Computed values

compound; symmetry; case; measured; theory; bulk modulus B0 [GPa]
TlZrTe2; P6_3/mmc, #194; -; -; r²SCAN; 35
Ti2Cu2In; P4/mbm, #127; -; -; r²SCAN; 128
NbMnAs; Pnma, #62; -; -; PBE; 170
MnO; I-4m2; -; MnO (Fm-3m): bulk modulus = 144 GPa (298 K, isothermal); r²SCAN+rVV10; 124
Na2UF6; Immm; -; -; r²SCAN; 52
PtZnGa; Pnma, #62; -; -; r²SCAN; 138
Y2AlSi2; Immm, #71; -; -; PBE; 88
BeSiN2; Pmc21; -; -; r²SCAN; 241
CsTiF5; C2/m; -; -; r²SCAN; 24
TlPaS3; Pnma, #62; -; -; r²SCAN+rVV10; 52
CsMgBi; P63/mmc; -; -; r²SCAN+rVV10; 20
NaBO2; Pna2_1, #33; -; -; r²SCAN; 159
GdAgIn; P-62m; -; -; r²SCAN; 75
Li2Os2B; P6_3/mmc, #194; -; -; r²SCAN; 96
TaFeP; F-43m, #216; -; -; r²SCAN; 234
C14 ZrAl2; P6_3/mmc, #194; -; -; r²SCAN; 122
V2CO; R-3m, #166; spin polarization neglected; -; r²SCAN; 271
RaSi7P10; P1, #1; spin polarization neglected; -; r²SCAN; 60
K2NaInF6; Fm-3m; -; -; r²SCAN; 47
Ta4ReRu3; Im-3m; -; -; PBE; 260
EuMg2Si2; P4/mmm, #123; -; -; r²SCAN; 58
Rh4PbBiSb2; Pm, #6; -; -; r²SCAN; 119
Tl2CaO4; Fd-3m, #227; -; -; r²SCAN+rVV10; 119
YCoC2; Amm2, #38; -; -; r²SCAN; 179